F on O's site in amorphous InGaZnO4 (cooled at 270 K/ps), at an O site originally bonded to Ga at 1.82 Å, In at 2.13 Å, In at 2.18 Å by HSE06 (remark: a learned potential made the glass; not checked against measurements; one site in one model) => transition level below conduction band (+1/-1) -0.53 eV
α-cristobalite SiO2(101) with 4.9 single silanols per nm², band of the Si-O stretch of OH bonded to Si (mixed with the bend of OH bonded to Si; motion of the slab's own bonds; 4 modes per cell) at the reacting site before the step O-H* + Hf(MeCp)2Me(OMe) → O-Hf(MeCp)2(OMe)* + CH4, 1.6 nm² cell by PBEsol (remark: not checked against measurements; rough, from few k-points) => infrared intensity (per cell, summed over both in-plane directions) 610 km/mol
the reaction CH3OH* → CH3O* + H* on Ru(0001) precovered with 1.9 (EtCp) per nm², 1.59 nm² cell by rev-vdW-DF2 (remark: this method missed its lab check on clean surfaces' barriers) => activation barrier from the adsorbed reactant 0.59 eV, reverse activation barrier from the separately adsorbed products 1.33 eV